Calculated properties

[rev-vdW-DF2] adsorbed cyclo-CH(CH2CH3)CH2CH2CH2CH2 on the (0001) surface of ruthenium: longest C-C bond length within the adsorbate = 1.54 Å, C-H bond length within the adsorbate = 1.14 Å